## a single Co adatom on Cu(111) with Ti in a quarter of its top layer
r2SCAN+rVV10 results
remark: the adatom is metastable, as it's lower once it enters or rearranges the surface; functionals disagree on its spin; the added element's arrangement is assumed
distance to the nearest Cu atom (at its lowest site): 2.35 Å
height above the clean surface's outermost atom (at its lowest site): 1.49 Å
Bader charge (at its lowest site): -0.02 e
magnitude of its Hirshfeld spin moment (at its lowest site): 2.10 μB